Calculated properties

crystal; symmetry; functional; remark; energy of mixing ΔE_mix (reference states: YAg4In and YAu4In, both in space group F-43m) [meV atom⁻¹]
YAgAu3In; R3m; PBE; doubtful: it includes the strain energy of another functional's geometry; -21.82